A neutral interstitial hydrogen atom (H_i) in LaYPd2 (P4/mmm, tetragonal) (32-atom supercell) was studied in DFT (PBEsol), where its density of states N(E) averaged over approximately E_F ± 0.4 eV equals 0.776 states/eV per atom. Sulfur incorporated on the boron sublattice (SB) in BaIrRhB2 (I-4m2, tetragonal) (sublattice concentration 1/10) was studied in hybrid DFT (HSE06), where its density of states N(E) averaged over approximately E_F ± 0.4 eV equals 0.220 states/eV per atom. NbMo5Pt2 (P-4m2, tetragonal) was studied in TM, where its density of states N(E) averaged over approximately E_F ± 0.4 eV equals 1.062 states/eV per atom. Phosphorus incorporated on the nitrogen sublattice (PN) in ordered Sc1.5Al0.5N (P6_3/mmc, hexagonal) (sublattice concentration 1/16) was studied in DFT (r2SCAN), where its density of states N(E) averaged over approximately E_F ± 0.4 eV equals 0.328 states/eV per atom.